First-principles data

Compound	System	Functional	Remark	Infrared intensity (per cell, field normal to the surface) [km/mol]
clean Si(001)-(2×1) surface	band of the wag of SiH2 bonded to C and Si (mixed with the rock of CH3 bonded to Si; one mode per cell) at the reacting site after the step SiH3CH3(g) → SiH2CH3* + H* (at the two atoms of one dimer (bare Si and bare Si)), A_cell = 2.4 nm²	DFT (PBEsol)	not checked against measurements; the product may have lower forms	13
low-cristobalite SiO2(101) (single-silanol coverage: 4.9 nm⁻²)	band of the O-H stretch of weakly hydrogen-bonded OH bonded to Si (the lower in wavenumber of 2 such; one mode per cell) at the reacting site before the step O-MoCl4* + H2O → O-MoCl3(OH)* + HCl (earlier: MoCl5 binds at O-H and loses Cl as HCl), A_cell = 1.6 nm²	rev-vdW-DF2	not checked against measurements	130